the reaction Ru(EtCp)(dmpd)* + O* → Ru(CH3C(CH2)CHC(CH2)CH2)(EtCp)* + OH* on Ru(10-15), dmpd: 2,4-dimethylpentadienyl | harmonic transition-state theory on r2SCAN+rVV10//rev-vdW-DF2 (remark: the same calculation in rev-vdW-DF2 missed its lab check on barriers; the barrier may be too low, as DFT didn't follow the whole path; the barrier may be far too high, as the path may not begin at the reactant's lowest pose) | log10 of the forward rate constant in s⁻¹ (200 °C, per site at unit coverages): -10.0 | log10 of the forward rate constant in s⁻¹ (300 °C, per site at unit coverages): -6.3 | log10 of the forward rate constant in s⁻¹ (400 °C, per site at unit coverages): -3.6 | log10 of the backward rate constant in s⁻¹ (300 °C, per site at unit coverages): -15.3
F⁻ + SnI⁺ ion-pair channel of gas-phase SnFI under electron impact | PBE0-D3(BJ)//ωB97X-D3(BJ) (remark: not checked against measurements) | thermochemical threshold energy at 0 K: 8.63 eV
tetragonal PbTiO3 [P4mm], W on Ti's site | DD-RSH-CAM | distance from the W atom to its nearest neighbour, O (charge +2): 1.73 Å | displacement of the W atom from the lattice site (charge +2): 0.19 Å | distance from the W atom to its nearest neighbour, O (charge +1): 1.73 Å | displacement of the W atom from the lattice site (charge +1): 0.14 Å | distance from the W atom to its nearest neighbour, O (charge 0): 1.72 Å | displacement of the W atom from the lattice site (charge 0): 0.10 Å
amorphous Ga-Zn-O with Ga:Zn = 1:2, Zn atom (bonded to 4 O; 3.08 Å from the defect) at an O vacancy (charge +2; the missing O was bonded to 1 Ga and 3 Zn; nearest metals Ga at 2.1 Å, Zn at 2.2 Å, Zn at 2.4 Å, Zn at 3.1 Å and Zn at 3.1 Å) | r²SCAN (remark: not checked against measurements; a learned potential made the glass; without the cell's charged background, about 0.2 eV higher per unit of positive charge; with the core hole its sign may differ) | initial-state Zn 1s binding-energy shift (relative to its element's mean in the defect-free film): 0.33 eV | initial-state Zn 1s binding-energy shift (relative to the same atom without the defect): 0.07 eV
BH2OC(CH3)(CHC(CH3)(O))(ads) on Ni(111) | r2SCAN+rVV10//rev-vdW-DF2 (remark: the same calculation in rev-vdW-DF2 missed its lab check on binding energies) | harmonic free energy of adsorption at 10 Pa (200 °C): -0.69 eV | harmonic free energy of adsorption at 10 Pa (300 °C): -0.39 eV | harmonic free energy of adsorption at 10 Pa (400 °C): -0.08 eV
gas-phase dissociative ionization e⁻ + Si(iPr)F3 → SiF3⁺ + iPr + 2 e⁻ | ωB97M-V//ωB97X-D3(BJ) (remark: not checked against measurements) | thermochemical threshold energy at 0 K: 13.07 eV
gaseous SnMe3F, name: fluorotrimethyltin | binary-encounter-Bethe (BEB) theory on Hartree-Fock orbitals with an ωB97M-V threshold (remark: not checked against measurements) | peak total electron-impact ionization cross section: 13.1 Å² | electron energy at the peak of the ionization cross section: 76 eV
otherwise H-covered Si(110), band of the symmetric Si-H stretch of SiH3 bonded to Ge (one mode per cell) at the reacting site before the step SiH3* → SiH* + H2(g) (at two bonded surface atoms (Ge-SiH3 and Ge-H)), 1.3 nm² cell | r2SCAN+rVV10 (remark: not checked against measurements; this method's intensities are noisy on Si and Ge, and weak ones by twofold or more) | infrared intensity (per cell, field normal to the surface): 30 km/mol
gaseous Co(SiH3), name: (silyl)cobalt | CCSD(T)//ωB97X-D3(BJ) (remark: not checked against measurements) | vertical ionization energy: 7.81 eV | adiabatic ionization energy: 7.62 eV | vertical electron affinity: 0.81 eV
I atom transfer from adsorbed SiI2 to the Si-terminated C54-TiSi2(111) surface, leaving SiI* | rev-vdW-DF2 (remark: not checked against measurements) | reaction energy (each species adsorbed separately): -0.15 eV
AlN [P6_3mc, no. 186], ordered alloy formed by replacing 1 out of every 4 Al atoms with Ga, wurtzite, charge-neutral Al3GaN4 supercell, space group P3m1, Ga occupying entire (0001) planes, uniaxial tension along [0001], other stress components relaxed | RPBE (remark: not checked against measurements; earlier instabilities weren't tested) | ideal tensile strength (first peak of the true stress): 32.7 GPa | engineering tensile strain at the peak stress: 14.1 % | change in the ideal tensile strength from the pure host's: -7.8 %
CuAu-I ordered InGaAs2 [P-4m2], Mn migration by the interstitial mechanism, an ordered alloy, path: the lowest for long-range travel within one plane, charge +2 | r²SCAN (remark: not checked against measurements) | migration barrier at a hydrostatic volume change of -1.5%: 0.753 eV | migration barrier at a hydrostatic volume change of +1.5%: 0.716 eV | migration barrier at -2% biaxial strain in the (001) plane: 0.761 eV | migration barrier at +2% biaxial strain in the (001) plane: 0.701 eV | migration barrier at -1% strain under uniaxial stress along [100] of the tetragonal cell in the most favourable orientation: 0.736 eV | migration barrier at +1% strain under uniaxial stress along [100] of the tetragonal cell in the most favourable orientation: 0.720 eV